zircon-type hafnium orthosilicate, substitutional Y impurity at the Hf site, spin magnetic moments of 1 and 0 μB in charge states 0 and -1, respectively / DD-r²SCAN / (−1/0) thermodynamic transition level above the valence band edge: 1.00 eV / (−1/0) thermodynamic transition level below the conduction band edge: 7.59 eV
TiTaN2 in I41/amd, interstitial Ag, an ordered alloy / RPBE on r²SCAN geometries (remark: not checked against measurements; it pushes an atom of N off its site) / E_sol(Ag) vs. bulk Ag: 10.66 eV
GaSb (gallium antimonide), Sb vacancy, net charge -1 e / DFT (r2SCAN) (remark: such values missed their lab check, which had only other elements; metastable, as the same atoms form a lower defect; one k-point can split like atoms by about 0.3 eV) / mean Sb 3d BE shift vs. defect-free bulk in the initial-state approximation (2 atoms 4.3 Å from the defect centre, higher-valued of 2 groups at this distance): -0.23 eV / Ga 2p binding-energy shift from the defect-free crystal in the initial-state approximation (average of 4 atoms 5.2 Å from the defect center): -0.32 eV
surface step CH2NH2* → CH2* + NH2* on aluminum/copper-terminated η2-CuAl(001), cell axes b < c < a / optB88-vdW//rev-vdW-DF2 (remark: not checked against measurements) / surface reaction energy ΔE, each adsorbate in its own cell: -0.53 eV
amorphous ternary oxide containing gallium and zinc in a mole ratio of 2 to 1, O atom (bonded to 2 Ga and 1 Zn; 3.22 Å from the defect) at an O vacancy (charge 0; the missing O was bonded to 3 Ga; nearest metals Ga at 1.4 Å, Ga at 1.6 Å, Ga at 2.0 Å, Zn at 3.4 Å and Ga at 3.5 Å) / DFT (r2SCAN) (remark: not checked against measurements; a learned potential made the glass; with the core hole its sign may differ) / O 1s BE shift (initial state only) vs. mean O BE of the defect-free film: -0.37 eV / initial-state ΔBE(O 1s) vs. the same atom without the defect: 0.20 eV
amorphous HfO2 with 6.7 OH per nm², reaction O-ZrCl3* + H2O → O-ZrCl2(OH)* + HCl (co-reactant's ligand exchange; following O-H* + ZrCl4 → O-ZrCl3* + HCl; the grafted Zr is bonded to one O and one OH of the surface), 1.19 nm² cell / transition-state theory on rev-vdW-DF2//r²SCAN+rVV10 (remark: r2SCAN+rVV10 missed its lab check on barriers; a higher saddle may lie on the way; one patch of a glass that a learned potential made; the barrier may be largely the molecule's release from another site; the products lie above the transition state; the saddle may be that of another motion) / log10 k for the surface reaction of the adsorbed reactant (k in s⁻¹, 400 °C): 8.2
Ge at the Σ5 (310)[001] symmetric tilt grain boundary in fcc Rh, one solute atom per 0.91 nm² / DFT (r2SCAN) (remark: this method missed its lab check) / E_seg,min (from a bulk Rh substitutional site, negative if bound): -0.62 eV
Ni3Al (trinickel aluminide) in #221, V_Ni–P complex, P coordinated by 8 Ni and 4 Al, vacancy formation energy included, P from PH3 releasing H2, removed Ni referenced to elemental Ni / PBEsol on rescaled r²SCAN geometries (remark: not checked against measurements; run without spin, though r2SCAN would give the crystal moments) / energy of solution ΔE_sol (ZPE not included): -1.33 eV / ΔE_sol (with r2SCAN ZPE correction): -1.51 eV
wurtzite GaN with 16.7% Mg and 16.7% Hf on the cation sublattice, (0001) film, 0% biaxial strain, one Ga32Mg8Hf8N48 SQS / DFT (PBEsol) (remark: the same calculation in r2SCAN+rVV10 missed its lab check) / ε_∞ perpendicular to c: 6.08 / ion-clamped dielectric constant parallel to c: 6.32
zinc-blende InP in F-43m, In on P's site, charge +2, spin 1, about C3v symmetry, nucleus: P with 4 In at 2.54 to 2.55 Å, 8.39 Å from the atom with the most spin, mean of 6 alike / r²SCAN on HSE06 geometries (remark: the ground state is unsure) / spin density integrated over the atom's Voronoi cell: 0.016 electrons
aqueous cleavage of the Si-P bond in Si(OH)3-PH2 (cluster model of phosphorus-doped silicon) by HF2⁻, with 3 extra explicit water molecules and 1 M etchant, via an associative route / PBE0-D3(BJ)/SMD//B3LYP-D4 (remark: this method missed its lab check) / ΔG_PC relative to isolated reactants (T = 25 °C): -72.7 kJ/mol
decomposition of *CCHCHCHC to *CHCHC and *CHC over ScSi(010) terminated by both Sc and Si (lattice constants c < a < b) / r²SCAN+rVV10//rev-vdW-DF2 (remark: not checked against measurements) / surface reaction energy ΔE, each adsorbate in its own cell: 0.55 eV
amorphous InGaZnO4, O atom (bonded to 1 In and 2 Ga; 3.38 Å from the defect) at an O vacancy (charge +2; the missing O was bonded to 2 Ga and 1 Zn; nearest metals Zn at 2.1 Å, Ga at 2.4 Å, Zn at 2.9 Å, Ga at 2.9 Å and In at 3.1 Å) / DFT (r2SCAN) (remark: not checked against measurements; a learned potential made the glass; without the cell's charged background, about 0.2 eV higher per unit of positive charge; with the core hole its sign may differ) / O 1s BE shift (initial state only) vs. mean O BE of the defect-free film: 0.45 eV / initial-state ΔBE(O 1s) vs. the same atom without the defect: 0.16 eV
an O vacancy with added H near the interface of Al-doped HfO2/SiO2 on Si(001), 0.5 Å into the amorphous SiO2 from interface 2, the first interface of SiO2 with HfO2 / hybrid DFT (HSE06) (remark: one site in one model; the passivant doesn't stay bonded at the defect; includes a wider rearrangement of the stack; not checked against measurements) / hydrogen binding energy relative to the interstitial 2.4 Å inside amorphous SiO2, with the Fermi level at the silicon conduction band minimum (positive if bound): -0.71 eV
Ge at the [1-100](11-23) STGB in hcp Ru (tilt axis [1-100], boundary plane (11-23)), A = 0.83 nm² per solute / DFT (PBEsol) (remark: only its sign in r2SCAN was checked against measurements) / solute-induced change in the work of separation per solute atom in the Rice-Wang model, lowest-energy site on either fracture surface (negative = embrittling): -1.43 eV
4H-SiC(0001), with one OH on each top Si atom, band of the symmetric N-C stretch of CH3 bonded to N (3 modes per cell) at the reacting site after the step O-H* + Hf(NMe2)4 → O-Hf(NMe2)3* + HNMe2, 1.0 nm² cell / r²SCAN+rVV10 (remark: an idealized termination; the product may have lower forms) / mean internuclear distance r of the bonds taking part in the stretch: 1.456 Å / axial component of the bond's Cartesian interatomic force constant: 19.2 eV/Å² / share of the assigned vibration in the band: 66 %
Si dangling bond (backed by two C and one N) with added OH near the interface of nitrided SiO2 on 4H-SiC(11-20), 0.7 Å into the 4H-SiC from interface 2 / DFT (r2SCAN) (remark: one site in one model; the site was built around H, so may be tight; a lower structure may be missing; its depth differs with its charge; not checked against measurements) / binding energy with respect to a gas-phase OH radical, positive when bound, with charge q = 0 before and after: 5.50 eV / binding energy (positive if bound) relative to a free OH radical (Fermi level at the VBM of 4H-SiC): 4.57 eV / binding energy (positive if bound) relative to a free OH radical (Fermi level at mid-gap of 4H-SiC): 5.50 eV / binding energy (positive if bound) relative to a free OH radical (Fermi level at the CBM of 4H-SiC): 5.27 eV
ZrB2 (zirconium diboride) in #191, Sc diffusing by the vacancy mechanism, replacing zirconium, with a zirconium-site vacancy as its partner / PBEsol on r²SCAN geometries (remark: not checked against measurements; activation energies built on it missed their lab check) / migration barrier within the (001) plane: 6.01 eV / upper bound on the 3D migration barrier: 8.53 eV / maximum saddle-point energy of the dopant-moving jumps, with the lowest dopant–vacancy pair as zero: 4.90 eV
Al3Ru2 in #139, Ga diffusing by the vacancy mechanism, Ru sublattice, paired with V_Ru, rich limits at the elemental references or the onset of spontaneous vacancy formation, other compounds not considered / RPBE on r²SCAN geometries (remark: the same calculation in r2SCAN missed its lab check; an upper bound; diffusion in real samples may be far faster) / diffusion activation energy at the equilibrium vacancy concentration under Ru-rich conditions: 5.00 eV / diffusion activation energy at the equilibrium vacancy concentration under Al-rich conditions: 3.32 eV
amorphous In-Ga-Zn oxide (In:Ga:Zn = 3:2:1), O atom (neighbours Ga at 1.82 Å (which has 4 O), Zn at 2.05 Å (4 O), Zn at 2.12 Å (5 O), In at 2.18 Å (5 O); 2.57 Å from the defect) at an O vacancy (charge 0; the missing O was bonded to 2 In and 1 Ga; nearest metals In at 1.7 Å, In at 1.8 Å, Ga at 2.4 Å, In at 3.0 Å and Ga at 3.4 Å), 1 eV broadening, energy scale calibrated to ZnO's measured peak / LAK with a full core hole on r²SCAN geometries (remark: such values missed their lab check; a learned potential made the glass) / photon energy at which the O K-edge absorption cross section first reaches 0.25 Mb: 532.07 eV / centre of gravity of the oxygen K-edge X-ray absorption spectrum over 528–548 eV: 538.56 eV / O K-edge XAS peak position (1st of 2 peaks): 536.0 eV / position of the 2nd of 2 oxygen K-edge absorption peaks: 545.9 eV
amorphous ternary oxide containing indium and zinc in a mole ratio of 1 to 3, O atom (neighbours Zn at 1.95 Å (which has 3 O), Zn at 1.98 Å (4 O), Zn at 2.10 Å (3 O), In at 2.22 Å (6 O), Zn at 2.41 Å (4 O); 2.23 Å from the defect) at an O vacancy with one H 3.7 Å away (charge -1; as H on metal; the missing O was bonded to 4 Zn; the metals nearest to the vacant site are Zn at 1.3 Å, Zn at 1.7 Å, Zn at 1.7 Å, Zn at 2.8 Å and In at 3.3 Å) / LAK ΔSCF on r²SCAN geometries (remark: not checked against measurements; a learned potential made the glass; it may ionize in a larger cell; metals trap two of the electrons, and in HSE06 such forms are almost never as stable as charge +1; includes a lasting rearrangement of the glass; without the cell's charged background, about 0.2 eV higher per unit of positive charge) / O 1s binding energy relative to the average for oxygen in the defect-free film: -0.64 eV
ferroelectric lithium tantalate, substitutional Ag impurity at the Li site / DD-RSH-CAM (remark: a charge may not be stable) / luminescence band width at 300 K for capture of an electron by the defect with charge +1: 0.77 eV
chromium adatom on free-standing single-layer phosphorene / r²SCAN+rVV10 with spin–orbit coupling (remark: the same atoms are lower as another defect; such values missed their lab check) / (0/+1) thermodynamic transition level above the valence band edge: 0.44 eV / (0/+1) thermodynamic transition level below the conduction band edge: 0.59 eV / absolute (+1/0) transition level (vacuum level = 0): -4.76 eV
the aqueous cleavage of the Si-Sb bond of SiH2(OH)-SbH2 (a cluster model of antimony-doped silicon) by OH⁻ with N(CH3)4⁺, 3 further explicit waters, etchant at 1 mol/L, its parts already together, an alternative to the lowest path found, associative path / PBE0-D3(BJ)/SMD//B3LYP-D4 (remark: this method missed its lab check) / activation free energy at 25 °C (largest rise from the reactants or any earlier minimum): 61.3 kJ/mol